{"formula": "baddeleyite-type HfO2", "case": "Sr_{Hf} defect, charge -1, spin 1/2, about C1 symmetry, nucleus: O with 1 O at 2.09 Å and 4 Hf at 2.18 to 2.43 Å, 2.09 Å from the atom with the most spin", "xc": "HSE06", "remark": "this charge is never the stable one", "PAW-sphere p spin population of the atom [electrons]": 0.348}
{"formula": "Si", "sg": "Fd-3m", "case": "Ga on Si's site at the Frank partial of vacancy type, Burgers vector 1/3⟨111⟩, line along ⟨110⟩, fault plane (111), core structure: 5/7 ring, with every atom fourfold, one defect per 15.4 Å of line", "xc": "r2SCAN", "distance between gallium and its closest atom in the bulk, charge -1 [Å]": 2.38, "net charge on the gallium atom from Löwdin population analysis, for the bulk defect with total charge -1 [e]": -0.26}
{"formula": "zinc-blende SiGe", "case": "Nb_{Si} defect, an ordered alloy, charge -1, spin 1, about Td symmetry, nucleus: Ge with 3 Si at 2.38 Å and 1 Nb at 2.53 Å, 2.53 Å from the atom with the most spin, mean of 4 alike", "xc": "PBEsol on HSE06 geometries", "remark": "the isotropic part lacks core polarization", "a_iso(⁷³Ge) [MHz]": 11.7, "⁷³Ge dipolar hyperfine constant T (A∥ = a_iso + 2T) [MHz]": 0.35}
{"formula": "Hf2Si2O5N2 in non-crystalline form", "case": "reaction Hf-O + H2 → Hf-H + H-O of one molecule with one Hf-O bond, in the transition state of attack at Hf bonded to 6 O, leaving O bonded to 3 Hf at 99° and 137° to the reacting bond, a single 2.21 Å bond selected for low TS energy", "xc": "r²SCAN+rVV10", "remark": "a learned potential made the glass; other bonds change too; the attacked bond doesn't fully break; a higher saddle may lie on the way", "Bader effective charge of the Hf being attacked [e]": 2.56, "partial charge (Bader) on the leaving O [e]": -1.25, "QTAIM charge of the molecule's attacking H atom [e]": -0.43, "atoms-in-molecules (AIM) net charge of the transferred hydrogen [e]": 0.42}
{"formula": "monoclinic ZrO2", "case": "Y_{Zr} defect, charge 0, spin 1/2, about C1 symmetry, nucleus: Zr with 7 O at 2.06 to 2.19 Å, 2.19 Å from the atom with the most spin", "xc": "HSE06", "remark": "a lower, rearranged state exists; the isotropic part is numerically unsure by about 3 MHz; the isotropic part lacks core polarization", "⁹¹Zr Fermi contact term A_iso [MHz]": 10.0}
{"formula": "adsorbate-free Mo(110)", "case": "band of the Mo-C stretch of C bonded to three Mo, O and W (mixed with the skeletal bend at C bonded to O and W; skeletal bend at W bonded to five C and four Mo; the higher in wavenumber of 2 such; one mode per cell) at the reacting site after the step W(CO)6 → W(CO)5* + CO*, 1.1 nm² surface cell", "xc": "PBEsol", "remark": "the product may have lower forms", "⟨d⟩ of the stretching bonds [Å]": 2.176}
{"formula": "H interstitial in an amorphous In-Sn mixed oxide (In:Sn = 9:1 by moles of metal)", "case": "independent structural model 4 with 153 atoms", "xc": "r²SCAN + transition-state theory", "remark": "a learned potential made the glass; the activation energy is too high, to judge by measurements on In-Ga-Zn oxides", "effective activation energy of defect diffusion, charge state +1, 100 to 400 °C [eV]": 1.10, "log10 of the diffusion pre-exponential factor D0 in cm²/s, charge state +1, 100 to 400 °C": -2.7}
{"formula": "dissociation of adsorbed Al(C2H5)I2 into adsorbed AlI2 and C2H5 on the (101) surface of θ-CuAl2, Al/Cu-terminated", "xc": "rev-vdW-DF2", "remark": "this method missed its lab check", "energy barrier for the surface reaction from the adsorbed initial state [eV]": 0.64, "TS energy vs. gas-phase reactant [eV]": -1.20}
{"formula": "hafnium zirconium oxide HfZrO4", "sg": "P21", "case": "Li_{Hf} defect, alloy with an ordered atomic arrangement", "xc": "HSE06", "remark": "a further charge may be stable", "maximum stable charge state [e]": 1, "lowest value of q among the stable charge states [e]": -3}
{"formula": "non-crystalline In-Zn oxide of metal composition In:Zn = 1:5", "case": "Zn atom (bonded to 5 O; to 4 O without the defect; 3.68 Å from the defect) at an O vacancy (charge +2; the missing O was bonded to 1 In and 3 Zn; nearest metals Zn at 2.4 Å, Zn at 2.5 Å, Zn at 2.7 Å, Zn at 3.1 Å and In at 3.1 Å)", "xc": "r2SCAN", "remark": "such values missed their lab check; a learned potential made the glass; includes a lasting rearrangement of the glass", "electric quadrupole interaction constant C_Q(⁶⁷Zn) [MHz]": -28.2, "asymmetry parameter of the nuclear quadrupole interaction": 0.38}
{"formula": "alpha-Al2O3", "sg": "R-3c", "case": "nearest-neighbor V_{Al}–C_{Al} pair, charge +2, C1 but nearly C3 symmetry, local vibrational mode: the 2nd highest of 3", "xc": "r2SCAN", "remark": "the ground state's spin is unsure", "mode kinetic energy fraction on the defect C": 0.74, "fractional contribution to the mode's kinetic energy from the larger contributor of 2 oxygen atoms 1.29 Å from the defect's carbon": 0.13, "KE(O)/KE(mode) for O at 1.29 Å from defect C (lower ratio of 2 such atoms)": 0.10, "polar angle θ of the displacement relative to c (defect C) [degrees]": 90}
{"formula": "low-density a-InGaZnO4 (ρ = 5.24 g/cm³)", "case": "O atom (bonded to 2 In and 2 Zn; to 1 In, 1 Ga and 2 Zn without the defect; 3.17 Å from the defect) at an O vacancy with one H 4.2 Å away (charge -1; as H on metal; the missing O was bonded to 2 In and 1 Zn; the metals nearest to the vacant site are In at 1.6 Å, In at 1.8 Å, Zn at 2.2 Å, Zn at 2.6 Å and In at 3.4 Å)", "xc": "HSE06 on r²SCAN geometries", "remark": "such values missed their lab check; a learned potential made the glass; metals trap two of the electrons, and in HSE06 such forms are almost never as stable as charge +1", "electric quadrupole coupling constant C_Q of the O-17 nucleus [MHz]": 2.46}